Q: What does PBEsol's harmonic phonons, and in part a learned potential's expansion of a structure that it relaxed and DFT didn't give for CdZnS₂ [P4̄m2]?
A: The zero-point shift of the gap is -85 meV, the shift of the gap at 300 K from the static crystal's is -160 meV and the change of the gap with temperature near 300 K is -0.376 meV/K.